{"compound": "pyridine adsorbed on bare amorphous HfO2", "system": "coverage 0.84 per nm², intact", "method": "r²SCAN+rVV10", "remark": "one small patch, and a learned potential made the glass", "substrate deformation energy E_def,sub [eV]": 0.27, "adsorbate strain energy (distortion/interaction analysis) [eV]": 0.03, "interaction term of the adsorption energy, with adsorbate and surface in their deformed geometries [eV]": -2.21, "nonlocal dispersion contribution to the adsorption energy [eV]": -0.33}
{"compound": "SiH3[N(CH3)2] adsorbed on clean IrO2(110)", "system": "coverage 0.83 per nm², intact", "method": "r²SCAN+rVV10", "remark": "partly dissociated, with a bond stretched by over 18%; the thin slab distorts; at best metastable, as a reacted form is lower in r2SCAN+rVV10", "substrate deformation energy E_def,sub [eV]": 0.74, "adsorbate strain energy (distortion/interaction analysis) [eV]": 1.59, "interaction term of the adsorption energy, with adsorbate and surface in their deformed geometries [eV]": -5.70, "nonlocal dispersion contribution to the adsorption energy [eV]": -0.61}
{"compound": "W(NtBu)2(NMe2)2 adsorbed on Si0.5Ge0.5(100), with OH on each dimer's Si and H on its Ge, on alternate sides of the row", "system": "coverage 0.41 per nm², intact", "method": "r²SCAN+rVV10", "remark": "one random arrangement of the alloy", "substrate deformation energy E_def,sub [eV]": 0.09, "adsorbate strain energy (distortion/interaction analysis) [eV]": 0.09, "interaction term of the adsorption energy, with adsorbate and surface in their deformed geometries [eV]": -1.15, "nonlocal dispersion contribution to the adsorption energy [eV]": -0.63}
{"compound": "CF4/AlN(10-10), clean surface", "system": "coverage 1.08 per nm², intact", "method": "r²SCAN+rVV10", "substrate deformation energy E_def,sub [eV]": 0.02, "adsorbate strain energy (distortion/interaction analysis) [eV]": 0.06, "interaction term of the adsorption energy, with adsorbate and surface in their deformed geometries [eV]": -0.46, "nonlocal dispersion contribution to the adsorption energy [eV]": -0.19, "change in zero-point energy upon adsorption [eV]": 0.01, "harmonic wavenumber of the highest-frequency adsorbate mode [cm⁻¹]": 1301}
{"compound": "hexafluoroacetylacetone (enol) adsorbed on α-cristobalite SiO2(101) with 4.9 F per nm²", "system": "coverage 0.61 per nm², intact", "method": "r²SCAN+rVV10", "substrate deformation energy E_def,sub [eV]": 0.01, "adsorbate strain energy (distortion/interaction analysis) [eV]": 0.01, "interaction term of the adsorption energy, with adsorbate and surface in their deformed geometries [eV]": -0.58, "nonlocal dispersion contribution to the adsorption energy [eV]": -0.34}
{"compound": "WF6 adsorption on TiN(111) carrying a complete F overlayer in the positions of the next N plane", "system": "coverage 1.08 per nm², intact", "method": "r²SCAN+rVV10", "remark": "an idealized termination", "substrate deformation energy E_def,sub [eV]": 0.02, "adsorbate strain energy (distortion/interaction analysis) [eV]": 0.02, "interaction term of the adsorption energy, with adsorbate and surface in their deformed geometries [eV]": -0.48, "nonlocal dispersion contribution to the adsorption energy [eV]": -0.25}
{"compound": "AsH3 adsorbed on bare hexagonal La2O3(0001)", "system": "coverage 0.83 per nm², intact", "method": "r²SCAN+rVV10", "substrate deformation energy E_def,sub [eV]": 0.01, "adsorbate strain energy (distortion/interaction analysis) [eV]": 0.01, "interaction term of the adsorption energy, with adsorbate and surface in their deformed geometries [eV]": -0.38, "nonlocal dispersion contribution to the adsorption energy [eV]": -0.16, "change in zero-point energy upon adsorption [eV]": 0.04, "harmonic wavenumber of the highest-frequency adsorbate mode [cm⁻¹]": 2218}
{"compound": "SF6 adsorbate on a fluorinated wurtzite-type ZnO(10-10) slab, 11.9 F atoms/nm²", "system": "coverage 0.75 per nm², intact", "method": "r²SCAN+rVV10", "remark": "the surface is metastable, as it has a lower form", "substrate deformation energy E_def,sub [eV]": 0.01, "adsorbate strain energy (distortion/interaction analysis) [eV]": 0.00, "interaction term of the adsorption energy, with adsorbate and surface in their deformed geometries [eV]": -0.38, "nonlocal dispersion contribution to the adsorption energy [eV]": -0.25}
{"compound": "Ti(NMe2)4 adsorbed on bare Cu2O(111)", "system": "coverage 0.81 per nm², intact", "method": "r²SCAN+rVV10", "remark": "partly dissociated, with a bond stretched by over 18%", "substrate deformation energy E_def,sub [eV]": 1.12, "adsorbate strain energy (distortion/interaction analysis) [eV]": 3.26, "interaction term of the adsorption energy, with adsorbate and surface in their deformed geometries [eV]": -7.79, "nonlocal dispersion contribution to the adsorption energy [eV]": -1.05}
{"compound": "SiHMe3 adsorbed on GaN(0001), with OH on three in four of the top Ga atoms and H2O on the rest", "system": "coverage 0.95 per nm², intact", "method": "r²SCAN+rVV10", "remark": "the slab has an unscreened polarization field; the surface is metastable, as it has a lower form", "substrate deformation energy E_def,sub [eV]": 0.01, "adsorbate strain energy (distortion/interaction analysis) [eV]": 0.01, "interaction term of the adsorption energy, with adsorbate and surface in their deformed geometries [eV]": -0.38, "nonlocal dispersion contribution to the adsorption energy [eV]": -0.26}
{"compound": "ZnEt2 adsorbed on diamond(111), with one H on each top C atom", "system": "coverage 1.14 per nm², intact", "method": "r²SCAN+rVV10", "substrate deformation energy E_def,sub [eV]": 0.00, "adsorbate strain energy (distortion/interaction analysis) [eV]": 0.01, "interaction term of the adsorption energy, with adsorbate and surface in their deformed geometries [eV]": -0.48, "nonlocal dispersion contribution to the adsorption energy [eV]": -0.37}
{"compound": "Ta(NtBu)(NEt2)3 adsorbed on bare GaAs(110)", "system": "coverage 0.55 per nm², intact", "method": "r²SCAN+rVV10", "substrate deformation energy E_def,sub [eV]": 0.59, "adsorbate strain energy (distortion/interaction analysis) [eV]": 0.82, "interaction term of the adsorption energy, with adsorbate and surface in their deformed geometries [eV]": -2.88, "nonlocal dispersion contribution to the adsorption energy [eV]": -1.05}
{"compound": "SiHCl3 adsorbate on bixbyite In2O3(111) bearing 3.4 bridging F per nm² from fluorination", "system": "coverage 0.56 per nm², intact", "method": "r²SCAN+rVV10", "remark": "at best metastable, as a reacted form is lower in r2SCAN+rVV10", "substrate deformation energy E_def,sub [eV]": 0.93, "adsorbate strain energy (distortion/interaction analysis) [eV]": 2.43, "interaction term of the adsorption energy, with adsorbate and surface in their deformed geometries [eV]": -4.41, "nonlocal dispersion contribution to the adsorption energy [eV]": -0.45, "change in zero-point energy upon adsorption [eV]": 0.03, "harmonic wavenumber of the highest-frequency adsorbate mode [cm⁻¹]": 1539}
{"compound": "GeH4/In0.5Ga0.5As(110), clean surface", "system": "coverage 0.69 per nm², intact", "method": "r²SCAN+rVV10", "remark": "the alloy is an ordered stand-in", "substrate deformation energy E_def,sub [eV]": 0.01, "adsorbate strain energy (distortion/interaction analysis) [eV]": 0.02, "interaction term of the adsorption energy, with adsorbate and surface in their deformed geometries [eV]": -0.38, "nonlocal dispersion contribution to the adsorption energy [eV]": -0.16, "change in zero-point energy upon adsorption [eV]": 0.02, "harmonic wavenumber of the highest-frequency adsorbate mode [cm⁻¹]": 2188}
{"compound": "trisilylamine adsorbed on bare β-Si3N4(0001)", "system": "coverage 0.67 per nm², intact", "method": "r²SCAN+rVV10", "remark": "the surface is metastable, as it has a lower form; at best metastable, as a reacted form is lower in r2SCAN+rVV10", "substrate deformation energy E_def,sub [eV]": 0.34, "adsorbate strain energy (distortion/interaction analysis) [eV]": 0.60, "interaction term of the adsorption energy, with adsorbate and surface in their deformed geometries [eV]": -3.61, "nonlocal dispersion contribution to the adsorption energy [eV]": -0.53}
{"compound": "MoCl5 on anatase TiO2(101) after fluorination to 5.2 terminal and 5.2 bridging F per nm²", "system": "coverage 0.86 per nm², intact", "method": "r²SCAN+rVV10", "remark": "the gap nearly closes, so it's sensitive to the cell and method", "substrate deformation energy E_def,sub [eV]": 0.21, "adsorbate strain energy (distortion/interaction analysis) [eV]": 0.32, "interaction term of the adsorption energy, with adsorbate and surface in their deformed geometries [eV]": -1.13, "nonlocal dispersion contribution to the adsorption energy [eV]": -0.43, "change in zero-point energy upon adsorption [eV]": 0.02, "harmonic wavenumber of the highest-frequency adsorbate mode [cm⁻¹]": 426}
{"compound": "Hf(NEtMe)4 adsorbed on bare Ti(0001)", "system": "coverage 0.64 per nm², intact", "method": "r²SCAN+rVV10", "remark": "the slab's magnetism is unchecked; the slab's magnetism is probably much exaggerated; at best metastable, as a reacted form is lower in r2SCAN+rVV10", "substrate deformation energy E_def,sub [eV]": 1.60, "adsorbate strain energy (distortion/interaction analysis) [eV]": 3.27, "interaction term of the adsorption energy, with adsorbate and surface in their deformed geometries [eV]": -7.64, "nonlocal dispersion contribution to the adsorption energy [eV]": -1.26}
{"compound": "C2H6 on unpassivated, bare Cu(100)", "system": "coverage 0.99 per nm², intact", "method": "r²SCAN+rVV10", "substrate deformation energy E_def,sub [eV]": 0.00, "adsorbate strain energy (distortion/interaction analysis) [eV]": 0.01, "interaction term of the adsorption energy, with adsorbate and surface in their deformed geometries [eV]": -0.32, "nonlocal dispersion contribution to the adsorption energy [eV]": -0.19}
{"compound": "HNMe2 adsorbed on fluorinated α-Al2O3(0001), with 5.1 terminal F and 5.1 bridging F per nm²", "system": "coverage 0.73 per nm², intact", "method": "r²SCAN+rVV10", "remark": "a bond of the surface opens", "substrate deformation energy E_def,sub [eV]": 1.18, "adsorbate strain energy (distortion/interaction analysis) [eV]": 0.09, "interaction term of the adsorption energy, with adsorbate and surface in their deformed geometries [eV]": -3.22, "nonlocal dispersion contribution to the adsorption energy [eV]": -0.30}
{"compound": "InMe3 adsorbed on bare monoclinic ZrO2(001)", "system": "coverage 0.93 per nm², intact", "method": "r²SCAN+rVV10", "remark": "the surface is metastable, as it has a lower form", "substrate deformation energy E_def,sub [eV]": 0.59, "adsorbate strain energy (distortion/interaction analysis) [eV]": 0.97, "interaction term of the adsorption energy, with adsorbate and surface in their deformed geometries [eV]": -3.11, "nonlocal dispersion contribution to the adsorption energy [eV]": -0.48}
{"compound": "C2H5SH* on clean InAs(110)", "system": "coverage 0.64 per nm², intact", "method": "r²SCAN+rVV10", "substrate deformation energy E_def,sub [eV]": 0.09, "adsorbate strain energy (distortion/interaction analysis) [eV]": 0.02, "interaction term of the adsorption energy, with adsorbate and surface in their deformed geometries [eV]": -1.09, "nonlocal dispersion contribution to the adsorption energy [eV]": -0.25}
{"compound": "HNMe2 adsorbed on fluorinated bixbyite Y2O3(111), with 9.3 F per nm²", "system": "coverage 0.52 per nm², intact", "method": "r²SCAN+rVV10", "remark": "one of several forms of this termination", "substrate deformation energy E_def,sub [eV]": 0.12, "adsorbate strain energy (distortion/interaction analysis) [eV]": 0.02, "interaction term of the adsorption energy, with adsorbate and surface in their deformed geometries [eV]": -1.31, "nonlocal dispersion contribution to the adsorption energy [eV]": -0.24}
{"compound": "CF2 adsorbed on bare TiC(100)", "system": "coverage 0.82 per nm², intact", "method": "r²SCAN+rVV10", "substrate deformation energy E_def,sub [eV]": 0.22, "adsorbate strain energy (distortion/interaction analysis) [eV]": 0.56, "interaction term of the adsorption energy, with adsorbate and surface in their deformed geometries [eV]": -3.35, "nonlocal dispersion contribution to the adsorption energy [eV]": -0.22, "change in zero-point energy upon adsorption [eV]": 0.06, "harmonic wavenumber of the highest-frequency adsorbate mode [cm⁻¹]": 1114}
{"compound": "OH on unpassivated, bare Au(111)", "system": "coverage 0.86 per nm², intact", "method": "r²SCAN+rVV10", "remark": "the real surface's reconstruction is left out", "substrate deformation energy E_def,sub [eV]": 0.36, "adsorbate strain energy (distortion/interaction analysis) [eV]": 0.01, "interaction term of the adsorption energy, with adsorbate and surface in their deformed geometries [eV]": -2.46, "nonlocal dispersion contribution to the adsorption energy [eV]": -0.16, "change in zero-point energy upon adsorption [eV]": 0.11, "harmonic wavenumber of the highest-frequency adsorbate mode [cm⁻¹]": 3758}